Simulation summary

Compound	Space group	Case	Theory	Calculated min. direct gap [eV]
O4SnZr	No. 15	(001) facet, 3.8 Å thin film	LDA	2.683
AsSbTe3	No. 62	nanosheet, 2L	sX-LDA	1.010
BaO2Zn	No. 62	(100) facet, 9.0 Å thin film	HSE06	2.555
Rb2PoCl6	I4/m	(101) surface, 11.9 Å film	HSE06	4.500
CuBi3O6	P2/m	(110) surface, 6.3 Å film	HSE06	1.963
CaP4Sr2	No. 43	(010) facet, 8.6 Å thin film	HSE06	1.700
BiFrZn	-	(11-20)-oriented film, thickness ≈ 9 Å	HSE06	1.224
AcHO2	No. 11	(100) facet, 13.0 Å thin film	r2SCAN	3.732